Computed values

Formula, Symmetry, Method, Result
LaCu, P63/mmc, WC, density of states N(E) averaged over approximately E_F ± 0.2 eV 0.943 states/eV per atom
AsSb, P63/mmc, rev-vdW-DF2, density of states N(E) averaged over approximately E_F ± 0.2 eV 0.462 states/eV per atom; ⟨v_F⟩ 9.135 10⁵ m/s; relative total energy (C2/m phase taken as zero) 115.5 meV atom⁻¹